Simulation summary

Task: estimate the r2SCAN+rVV10 shifted to the HSE06 gap result for C6H18Cl3InO3S3 (P-1).
Answer: lowest photon energy with direct absorption coefficient α_dir ≥ 1 μm⁻¹ 5.61 eV, computed excess of the optical onset over the energy gap 0.06 eV, lowest photon energy with direct absorption coefficient α_dir ≥ 10 μm⁻¹ 6.38 eV, direct-transition absorption coefficient α(589 nm) 0.00 per μm and ideal PCE at 0.5 μm absorber thickness (direct transitions only) 0.0 %

Q: What does DFT (r2SCAN) give for cesium potassium uranium oxide (Cs3K2UO6) (C2/m)?
A: The E_form is -2.17 eV atom⁻¹.

Task: estimate the hybrid DFT (HSE06) result for BaMgTiF7 (P21/c).
Answer: computed band-gap energy 3.41 eV

Q: What does r2SCAN+rVV10 give for PaHSeCl (R3m)?
A: The Drude plasma frequency is 0.68 eV, the rms Fermi velocity ⟨v_F²⟩^(1/2) is 0.93 ×10⁵ m/s, the ρ_0 × λ is 132 ×10⁻¹⁶ Ω m², the lowest free-carrier plasma energy is 0.33 eV, the largest principal plasma frequency is 0.79 eV and the ρλ along the most favorable axis is 109 ×10⁻¹⁶ Ω m².